IrCl(CO)3 adsorbed on Si-terminated IrSi(011) (axes b < a < c) was studied in rev-vdW-DF2 (remark: some starts fell apart, so it may be short-lived), where its intramolecular Ir–Cl bond length of the adsorbed species equals 2.73 Å. Mo on Al's site at the intrinsic stacking fault on (111) in Al (Fm-3m) was studied in r2SCAN (VASP), where its relaxation volume at a bulk-like site far from the fault plane equals -2.5 Å3. NH2⁻ formation from HfCl(NH2)3 by gas-phase DEA with loss of neutral HfCl(NH2)2 was studied in PBE0-D3(BJ)//ωB97X-D3(BJ) (remark: not checked against measurements), where its thermodynamic threshold energy at 0 K equals 3.94 eV. the H-transfer step from adsorbed CHCHCHC to the Ir(111) surface, CHCHCHC* → CCHCHC* + H* was studied in rev-vdW-DF2 (remark: this method missed its lab check), where its activation barrier relative to the adsorbed reactant equals 0.32 eV. the gas-phase dissociative ionization e⁻ + SiH2(iBu) → SiH2 + iBu⁺ (rearranged) + 2 e⁻ was studied in ωB97M-V//ωB97X-D3(BJ) (remark: not checked against measurements), where its thermodynamic threshold energy at 0 K equals 8.88 eV. Within r2SCAN-D4//PBE0-D3(BJ), the gas-phase reaction CO → C + O (remark: not checked against measurements) is found to have a ΔH_298K of reaction of 1058.4 kJ mol⁻¹. Within RPBE on rescaled r2SCAN geometries, the bound Br–vacancy pair, with the vacancy on the Si site, in titanium disilicide (Fddd) (remark: not checked against measurements) is found to have a log10 of the vacancy concentration per host atom required to trap 50% of the Br at 100 °C of -62.5, a log10 of the vacancy concentration per host atom required to trap 50% of the Br at 400 °C of -34.7 and a log10 of the vacancy concentration per host atom required to trap 50% of the Br at 800 °C of -21.8. P42/nmc-phase ZrO2 whose cation sites are 6.25% Ga and whose O sites are 1.56% vacant, the vacancies compensating the dopant (in-plane lattice fixed to the polar phase's (111) plane at -3% biaxial strain, most stable orientation of this phase, one Zr30Ga2O63 special quasirandom structure) was studied in r²SCAN (remark: not checked against measurements; the tetragonal cell is distorted, and is tetragonal only on average), where its short lattice constant of the pseudocubic cell equals 5.088 Å, its middle pseudocubic lattice parameter equals 5.098 Å and its maximum pseudocubic lattice parameter equals 5.297 Å. Within HSE06, a Ga dangling bond (backed by three N) with Ge in place of the Ga near the interface of Al2SiO5 on GaN(0001) (at a depth of 0.8 Å in GaN, measured from interface 1 between its Ga face (0001) and Al2SiO5) (remark: one site in one model; this method missed its lab check) is found to have a Fermi-contact term A_iso for Ge-73, atom of highest spin density, q = +1 of -466.7 MHz. An ordered monolayer of the thiol C10H5F17S (R-SH → RS* + ½ H2, R = 1H,1H,2H,2H-perfluorodecyl) on bare Ru(0001) was studied in BEEF-vdW on rev-vdW-DF2 geometries (remark: not checked against measurements; a small difference, which magnifies errors), where its incremental reaction energy per added molecule (2.27 → 2.65 nm⁻², negative if exothermic) equals -3.5 eV and its incremental reaction energy per added molecule (2.65 → 3.17 nm⁻², negative if exothermic) equals -1.8 eV. the H-transfer step from adsorbed CCCHO to the Rh(211) surface, CCCHO* → CCCO* + H* was studied in harmonic transition-state theory on optB88-vdW//rev-vdW-DF2 (remark: the same calculation in rev-vdW-DF2 missed its lab check on barriers), where its log₁₀ of the forward rate constant k_f (s⁻¹) at 200 °C equals 9.2, its log₁₀ of the forward rate constant k_f (s⁻¹) at 300 °C equals 9.9, its log₁₀ of the forward rate constant k_f (s⁻¹) at 400 °C equals 10.4 and its log10(k_rev/s⁻¹) at 300 °C, per site at unit coverages equals 5.1. Within ωB97X-D3(BJ), gaseous OsCl3⁻ (quintet, anion of: osmium trichloride) is found to have an Os–Cl distance (center to ligand) of 2.337 Å and a θ_Cl-Os-Cl of 120 deg. Within PBEsol on HSE06 geometries, the oxygen–vacancy complex (O_i–V_Si) in elemental silicon-I (charge +1, spin 1/2, about C2v symmetry, nucleus: Si with 4 Si at 2.33 to 2.38 Å, 2.33 Å from the atom with the most spin, mean of 2 alike) (remark: another electronic state than HSE06's; the isotropic part lacks core polarization) is found to have a ²⁹Si a_iso of 2.02 MHz and an axial spin-dipolar term b of the ²⁹Si A-tensor (A∥ = a_iso + 2b) of 0.41 MHz. Within LDA, P42/nmc-phase Hf0.5Zr0.5O2 whose cation sites are 6.25% Ga and whose O sites are 1.56% vacant, the vacancies compensating the dopant (in-plane lattice fixed to the polar phase's (001) plane at 0% biaxial strain, most stable orientation of this phase, one Hf15Zr15Ga2O63 special quasirandom structure) (remark: not checked against measurements; the tetragonal cell is distorted, and is tetragonal only on average) is found to have a calculated energy band gap (counting any defect levels) of 4.10 eV. A surface Ti atom (bonded to 3 O, and to Cl of the adsorbate; 0.6 Å above the adsorbate-free surface's top heavy atom) beside adsorbed atomic Cl on TiN(111), with a full layer of O in the places of the next N, and H on one O in three (coverage 1.08 per nm²) was studied in r2SCAN on r2SCAN+rVV10 geometries (remark: an idealized termination; a bond of the surface opens), where its Q_Bader of Ti (ground state) equals 2.11 e and its net Bader charge of the core-ionized titanium atom, core-hole charge included equals 1.73 e. the Σ51 (1 1 10)[1-10] symmetric tilt grain boundary in bcc Ta was studied in PBEsol (remark: the same calculation in r2SCAN missed its lab check), where its grain-boundary energy, γ_GB equals 1.131 J m⁻². Sc(CH3CH(CH2)CH3)Cl2* + H* → ScCl2* + CH3CH(CH3)CH3* on the Al/Sc-terminated Al3Sc(111) surface was studied in rev-vdW-DF2 (remark: this method puts whole depositions too far uphill), where its reaction energy with each species adsorbed separately equals -0.03 eV. A Zn atom (bonded to 4 O; 3.05 Å from the defect) at interstitial H (charge +1; as a hydroxyl; nearest metals Zn at 2.5 Å, Zn at 2.6 Å, In at 2.8 Å, Zn at 2.9 Å and Zn at 3.0 Å) in a-InGaZnO (In:Ga:Zn = 2:1:2) was studied in LAK on r2SCAN geometries (remark: such values missed their lab check; a learned potential made the glass), where its ⁶⁷Zn NMR quadrupolar coupling parameter C_Q equals 18.5 MHz. Within r²SCAN, an O atom (bonded to 2 Ga and 1 Zn; 3.84 Å from the defect) at interstitial H (charge +1; as a hydroxyl; nearest metals Ga at 2.4 Å, In at 2.6 Å, In at 2.7 Å, In at 3.0 Å and Ga at 3.3 Å) in a-InGaZnO (In:Ga:Zn = 2:2:1) (remark: such values missed their lab check; a learned potential made the glass; includes a lasting rearrangement of the glass) is found to have a ¹⁷O quadrupolar coupling constant C_Q of 5.47 MHz and a η (EFG) of 0.71. The phosphorus vacancy (V_P) in zinc-blende gallium monophosphide (F-43m) (charge -2, spin 1/2, about C2 symmetry, nucleus: P with 4 Ga at 2.34 to 2.39 Å, 4.49 Å from the atom with the most spin, mean of 2 alike) was studied in PBEsol on HSE06 geometries (remark: this charge is never the stable one; the isotropic part lacks core polarization; in a test radical the isotropic part was over 25% off the all-electron value), where its isotropic hfcc a(³¹P) equals 60.7 MHz and its anisotropic part of the ³¹P hyperfine tensor, (A∥ − a_iso)/2 equals 7.66 MHz. polar o-HfO2 with 6.25% of the cations replaced by Ce (in-plane lattice fixed to the polar phase's (111) plane at +2% biaxial strain, most stable orientation of this phase, one Hf30Ce2O64 special quasirandom structure) was studied in HSE06 on r2SCAN+rVV10 geometries (remark: not checked against measurements), where its offset of the highest occupied level from that of the polar Pca2_1 film, aligned at the anions equals 0.00 eV and its anion-aligned conduction band edge, with the polar Pca21 film's conduction band edge as zero equals 0.00 eV. The vacancy–zinc complex (V_O–Zn_Al) in α-aluminum(III) oxide (charge -1, atom: Zn with 4 O at 2.03 to 2.35 Å and 2 Al at 2.58 to 2.61 Å, part of the defect) was studied in PBEsol ΔSCF on r2SCAN geometries (remark: such values missed their lab check, which had only other elements), where its Zn 2p BE shift referenced to the zinc-on-aluminum defect with charge -1 equals 0.29 eV. HfCl4 adsorbed on a full inhibitor layer of hexanethiol (bound by HexSH + OH* → C6H13S* + H2O; 4.2 per nm²) on a-HfO2 with a surface OH coverage of 6.7 per nm² (surface cell area 1.19 nm²) was studied in HSE06-D3(BJ)//r2SCAN+rVV10 (remark: not checked against measurements; includes a rearrangement of the surface; one patch of a glass that a learned potential made; the adsorbed precursor has a lower state, perhaps behind a barrier), where its adsorption energy of the intact molecule, negative when bound equals -1.15 eV. Within scalar-relativistic r2SCAN, an isolated pair of neutral Fe and Ag atoms (lowest electronic state found, head-on collision, by centre-of-mass energy) (remark: not checked against measurements) is found to have a distance of closest approach at 1000 eV of 0.605 Å and a distance of closest approach at 3000 eV of 0.4299 Å.